DFT results

Calculations on a (110) thin film of Sc4PdIn3 (about 9 Å thick (on the ordered crystal's own axes)) with r²SCAN yield a work function Φ of 3.79 eV.
With SG4, we obtain for a (1 0 1) slab of Mg5Pd (P4/mmm) (12.4 Å film) a work function Φ of 3.53 eV.
With HISS, we obtain for a (1 0 0) slab of Pd3Au2AgSn6 (C2/m) (6.6 Å film) a work function Φ of 4.64 eV.
Calculations on the (110) surface of Ba2SrGa (P4/mmm) (11.6 Å film) with GGA-PBEsol yield a work function Φ of 2.58 eV.
With TM, we obtain for the (11-20) surface of YCuSi (P-6m2) (4.1 Å film) a work function Φ of 3.69 eV.
With rev-vdW-DF2, we obtain for a sheet of Pd2Te2SeS (P3m1) (1 layer) (remark: doubtful) a work function Φ of 6.10 eV.
With r²SCAN, we obtain for the (10-10) surface of Zr3IrGa5 (P-62m) (5.7 Å film) a work function Φ of 3.73 eV.
With r²SCAN, we obtain for a (1 1 0) slab of Nb5Pt4Cu (P4/mmm) (7.9 Å film) a work function Φ of 4.42 eV.